Simulation summary

ordered Hf0.5Ti0.5Si2(110) slab (F222), 4.3-Å-thick slab / DFT (PBE) (remark: doubtful) / electron work function 3.68 eV